Within r²SCAN, La2ScAg2 in #127 is found to have a 450 nm reflectance of 44 %, a 550 nm reflectance of 49 %, a 633 nm reflectance of 55 % and a 650 nm reflectance of 57 %. Within r²SCAN, Hf4SiN3 in P63/mmc is found to have a mean net atomic charge of Hf from Bader analysis of 1.82 e, a mean net atomic charge of Si from Bader analysis of -1.28 e and a mean net atomic charge of N from Bader analysis of -2.00 e. FrK3Se2 in #26 was studied in r²SCAN+rVV10, where its mean atoms-in-molecules (AIM) basin volume for Fr equals 43.9 Å³, its mean atoms-in-molecules (AIM) basin volume for K equals 23.7 Å³ and its mean atoms-in-molecules (AIM) basin volume for Se equals 51.1 Å³. Y4CoCu3 in #25 was studied in r²SCAN, where its C11 equals 86.1 GPa, its C12 equals 55.2 GPa, its C13 equals 55.3 GPa, its C22 equals 104 GPa, its C23 equals 61.3 GPa and its C33 equals 89.3 GPa. Hf6RuBi2 in P-62m was studied in r²SCAN, where its real dielectric function ε1(633 nm) equals 2.7 and its imaginary part of the dielectric function at 633 nm equals 22. Within r²SCAN, SrAg4Sn2 in P42/mnm is found to have a DOS at EF of 0.49 per eV per atom. Within r²SCAN, ScHf5N4 in #12 is found to have a cell volume per atom of 13.9 Å3/atom. xenotime-type lutetium arsenate was studied in r²SCAN, where its elastic shear modulus equals 67.8 GPa, its E equals 177 GPa, its transverse contraction ratio equals 0.31, its ρ_calc equals 6.91 g/cm3, its bulk modulus under hydrostatic loading equals 148 GPa and its AU equals 1.7. KBa3NpS6 in R-3c was studied in r²SCAN+rVV10, where its distance between the nearest neptunium and sulfur atoms equals 2.62 angstrom, its distance between the nearest potassium and sulfur atoms equals 3.12 angstrom and its distance between the nearest barium and sulfur atoms equals 3.24 angstrom. Li3GdAt6 in #5 was studied in r²SCAN+rVV10, where its magnetisation μ0M equals 0.23 T. Within r²SCAN+rVV10, vacancy-ordered double perovskite potassium hexachlorostannate in #225 is found to have an E(VB) − E(VB−1) of 0.00 eV. Within r²SCAN, fcc Y in Fm-3m is found to have a 450 nm reflectance of 54 %, a 550 nm reflectance of 56 %, a 633 nm reflectance of 56 % and a 650 nm reflectance of 56 %.